DFT results

* monoclinic Bi2Au5Sb4 (C2/c): r2SCAN+D4 bulk modulus 74 GPa
* monoclinic La2O6Se (C2/c): HSE06 static dielectric constant κ 15